the (010) Au₆CrPd₂ surface (C2/m) (4.0 Å thin film) was studied in PET-OMat-S (machine-learned potential) (remark: not the ground state), where its surface energy equals 1.14 J/m2.
Within hybrid DFT (HSE06), a neutral La vacancy in LaY4 (R-3m) (35-atom cell) is found to have a DOS near E_F (about ±0.4 eV) of 1.341 states/eV per atom.
CoMgRuSi (F4̄3m) was studied in hybrid DFT (HSE06), where its DOS near E_F (about ±0.4 eV) equals 0.254 states/eV per atom.
Neutral antisite Sc on the Ni sublattice (site 2 of 2) in Ni₂ScZn₁₀ (P1̄) (26 atoms per supercell) was studied in DFT (r2SCAN), where its average outward displacement of the defect's nearest neighbors equals 0.136 angstrom and its maximum displacement of a host atom from its unrelaxed position equals 0.255 angstrom.
Within DFT (r2SCAN), the (101) surface of Hf2Ge (I4/mcm) (4.1 Å film) is found to have a work function φ of 3.72 eV.
Within hybrid DFT (HSE06), the (001) Au₂I₄RbTl surface (I222) (4.3 Å thin film) is found to have a calculated smallest valence-to-conduction band gap at the same k-point of 4.117 eV.
Ni₃Pt₂Sn₄ (P3m1) was studied in PET-OMat-S (machine-learned potential), where its ΔH_f equals -0.36 eV per atom.
Pt6Cu5As (Immm) was studied in SevenNet-0 (machine-learned potential), where its lowest zone-centre optic mode frequency (negative when imaginary) equals 58.11 cm-1.
Within hybrid DFT (HSE06), a (101̄0) surface slab of AgAu₅ (film thickness ca. 9 Å, Miller–Bravais indices {11-20} in the underlying hexagonal lattice) is found to have a calculated VBM–CBM gap of 0.00 eV.
The (010) surface of Ga3Al2P4Sb (Imm2) (4.0 Å film) was studied in HISS (remark: doubtful: it includes the strain energy of another functional's geometry), where its surface energy equals 0.69 J/m2.
Within hybrid DFT (HSE06), the (100) surface of Rb2CuAuCl6 (I4/mmm) (14.0 Å film) is found to have an electron affinity (EA) of 5.00 eV.
A neutral O vacancy (next to 1 Ge and 1 Si) in GeSiO4 (P2221) (24-atom cell) was studied in DD-r2SCANH, where its calculated widest gap in the density of states around E_F equals 8.587 eV and its calculated E_gap (HOMO-LUMO) equals 8.587 eV.
Within r2SCAN+rVV10, the (110) surface of Mg3Pd3Ga2 (Cmcm) (7.7 Å film) is found to have a work function φ of 3.91 eV.
AcCl₄Cs (Fd3̄m) was studied in hybrid DFT (HSE06), where its calculated VBM–CBM gap equals 4.96 eV.
Within r2SCAN+SOC, B₃SnTa₄ (P6₃/mmc) is found to have a DOS near E_F (about ±0.4 eV) of 0.232 states/eV per atom.
Lu₃Ni₂Pb₃Pd (P6̄2m) was studied in hybrid DFT (HSE06), where its calculated VBM–CBM gap equals 0.00 eV.
Within hybrid DFT (HSE06), a (110) surface slab of AgAu₂Zn (~10 Å thick) (remark: doubtful) is found to have a DOS near E_F (about ±0.2 eV) of 0.188 states/eV per atom.
Within DFT (r2SCAN), a Pd-for-Pt substitution (next to 4 Al, 4 Ni and 4 Pt) in Al₂Ni₃Pt₄ (C2/m) (sublattice concentration 1/16) is found to have a substitution energy of 0.18 eV.
A Pd-for-Co substitution (11-fold site) in Co₃Ge₂Zn₂ (R3̄m) (sublattice concentration 1/12) was studied in DFT (PBEsol), where its substitution energy equals -0.29 eV.
Within DFT (PBEsol), the (100) Ge₂STe surface (P2₁/m) (11.5 Å thin film) (remark: doubtful: the cells may differ in a second way, such as a distortion that only some of them made, so their differences needn't come from the stated change) is found to have a surface energy of 0.16 J/m2.
Within DFT (r2SCAN), the (010) surface of InGaP2 (Cm) (6.0 Å film) is found to have an electron affinity (EA) of 4.70 eV.
Within HISS, KLiS (P4/nmm) is found to have a calculated VBM–CBM gap of 4.67 eV.
the (110) AlCo₃ surface (Fm3̄m) (5.9 Å thin film) was studied in EAM (force field), where its surface energy equals 2.60 J/m2.
Within DFT-LDA, Cu4Pd2AuSn (Amm2) (remark: doubtful: it includes the strain energy of another functional's geometry) is found to have a mixing energy relative to Cu₆AuSn and Pd₆AuSn in the P6̄m2 structure of -64.97 meV per atom.